Computed values

compound; symmetry; method; result
Ta5Nb4Fe; P4/mmm; r²SCAN; "occupation n_5d per Ta atom 4.0; band center ε_5d − E_F of occupied Ta states -1.82 eV; occupation n_4d per Nb atom 4.3; band center ε_4d − E_F of occupied Nb states -1.76 eV; occupation n_3d per Fe atom 6.8; band center ε_3d − E_F of occupied Fe states -2.11 eV"
Pd9Bi2Te; P4/mmm; r²SCAN; "occupation n_4d per Pd atom 9.3; band center ε_4d − E_F of occupied Pd states -2.76 eV; occupation n_6s per Bi atom 1.7; band center ε_6s − E_F of occupied Bi states -11.50 eV; occupation n_6p per Bi atom 2.9; band center ε_6p − E_F of occupied Bi states -4.71 eV"
CaZrZn17; R3m; r²SCAN; "occupation n_4d per Zr atom 3.9; band center ε_4d − E_F of occupied Zr states -1.84 eV; occupation n_3d per Zn atom 10; band center ε_3d − E_F of occupied Zn states -7.86 eV"
NbWMn4; P-3m1; r²SCAN; "occupation n_4d per Nb atom 4.4; band center ε_4d − E_F of occupied Nb states -2.11 eV; occupation n_5d per W atom 5.1; band center ε_5d − E_F of occupied W states -2.33 eV; occupation n_3d per Mn atom 5.7; band center ε_3d − E_F of occupied Mn states -2.87 eV"
Co2FeGa; P4/mmm; r²SCAN; "occupation n_3d per Co atom 7.9; band center ε_3d − E_F of occupied Co states -2.47 eV; occupation n_3d per Fe atom 6.6; band center ε_3d − E_F of occupied Fe states -3.54 eV; occupation n_4s per Ga atom 1.1; band center ε_4s − E_F of occupied Ga states -7.88 eV"
Zr4ZnGa; P4/mcc; r²SCAN; "occupation n_4d per Zr atom 3.1; band center ε_4d − E_F of occupied Zr states -1.11 eV; occupation n_3d per Zn atom 9.9; band center ε_3d − E_F of occupied Zn states -7.11 eV; occupation n_4s per Ga atom 1.1; band center ε_4s − E_F of occupied Ga states -6.48 eV"
CuInGa2; Cmcm; r²SCAN; "occupation n_3d per Cu atom 9.7; band center ε_3d − E_F of occupied Cu states -3.83 eV; occupation n_5s per In atom 1.2; band center ε_5s − E_F of occupied In states -4.82 eV; occupation n_5p per In atom 1.7; band center ε_5p − E_F of occupied In states -4.57 eV"
Ag2Au6Sb; Cmmm; r²SCAN; "occupation n_4d per Ag atom 9.9; band center ε_4d − E_F of occupied Ag states -4.31 eV; occupation n_5d per Au atom 9.8; band center ε_5d − E_F of occupied Au states -4.26 eV; occupation n_5s per Sb atom 1.8; band center ε_5s − E_F of occupied Sb states -9.64 eV"
U2O3Br4; C2/m; r2SCAN+rVV10; "occupation n_6d per U atom 1.7; band center ε_6d − E_VBM of occupied U states -3.70 eV; occupation n_5f per U atom 2.6; band center ε_5f − E_VBM of occupied U states -1.62 eV; occupation n_2p per O atom 4.4; band center ε_2p − E_VBM of occupied O states -3.69 eV"
BaAlF6; R-3m; r²SCAN; "occupation n_5p per Ba atom 5.9; band center ε_5p − E_F of occupied Ba states -8.10 eV; occupation n_3p per Al atom 0.5; band center ε_3p − E_F of occupied Al states -2.86 eV; occupation n_2p per F atom 5.6; band center ε_2p − E_F of occupied F states -1.60 eV"
Cr2Am(P2O7)2; P-1; r2SCAN+U; "occupation n_3p per P atom 1.0; band center ε_3p − E_VBM of occupied P states -9.05 eV; occupation n_2p per O atom 4.8; band center ε_2p − E_VBM of occupied O states -6.81 eV"
Sm3Zn11; Immm; r²SCAN; "occupation n_5d per Sm atom 3.1; band center ε_5d − E_F of occupied Sm states -2.08 eV; occupation n_3d per Zn atom 10; band center ε_3d − E_F of occupied Zn states -7.45 eV"
Y2Al2Ge; Cmcm; r²SCAN; "occupation n_4d per Y atom 2.1; band center ε_4d − E_F of occupied Y states -1.92 eV; occupation n_3p per Al atom 2.3; band center ε_3p − E_F of occupied Al states -2.82 eV; occupation n_4s per Ge atom 1.3; band center ε_4s − E_F of occupied Ge states -8.95 eV"
EuSi2; P6/mmm; r²SCAN; "occupation n_5d per Eu atom 2.0; band center ε_5d − E_F of occupied Eu states -3.18 eV; occupation n_4f per Eu atom 6.8; band center ε_4f − E_F of occupied Eu states -0.66 eV; occupation n_3p per Si atom 2.8; band center ε_3p − E_F of occupied Si states -4.10 eV"
Ir2S3; R-3c; r²SCAN; "occupation n_5d per Ir atom 7.6; band center ε_5d − E_VBM of occupied Ir states -2.94 eV; occupation n_3p per S atom 4.4; band center ε_3p − E_VBM of occupied S states -4.57 eV"
Hf6GeSb2; P-62m; r²SCAN; "occupation n_5d per Hf atom 3.2; band center ε_5d − E_F of occupied Hf states -2.35 eV; occupation n_4s per Ge atom 1.2; band center ε_4s − E_F of occupied Ge states -9.94 eV; occupation n_4p per Ge atom 3.0; band center ε_4p − E_F of occupied Ge states -3.82 eV"